crystal & symmetry & theory & E_form [eV/atom] \\
\hline
lithium cadmium indium sulfide LiCd2InS4 & I-42m & DFT-r2SCAN & -1.0 \\
Cs-Rb-Ag-Bi compound CsRbAgBi & Ama2 & r2SCAN+rVV10 & -0.4 \\
calcium nickel phosphide CaNi2P4 & I4/mmm & DFT-r2SCAN & -0.7 \\
silver palladium fluoride Ag5PdF8 & I-4 & DFT-r2SCAN & -1.2 \\
Y-Pd-Au compound Y2Pd3Au2 & C2/m & DFT-r2SCAN & -0.9 \\
La-Y-Co compound LaYCo2 & Amm2 & DFT-r2SCAN & 0.0 \\
Zr-Rh-In compound Zr2Rh4In3 & C2/m & DFT-r2SCAN & -0.7 \\
V-Cr-Ni compound V3Cr2Ni & P4/mmm & DFT-r2SCAN & 0.0 \\
La-Ni-Sn compound LaNi6Sn6 & Immm & DFT-r2SCAN & -0.2 \\
BP2H5 & P1 & r2SCAN+rVV10 & -0.1 \\
Zr-Co-Cu compound Zr2Co2Cu & Immm & DFT-r2SCAN & -0.2 \\
scandium zirconium antimonide Sc5Zr5Sb6 & Amm2 & DFT-r2SCAN & -0.9 \\
copper chromium plutonium oxide CuCr2PuO8 & Cmmm & r2SCAN+U & -2.0 \\
C8H14N4O6P2 & P-1 & r2SCAN+rVV10 & -0.6 \\
La2RhSi3 & Fmmm & DFT-r2SCAN & -1.0 \\
rubidium manganese bromide Rb2MnBr6 & Fm-3m & r2SCAN+U+rVV10 & -1.3 \\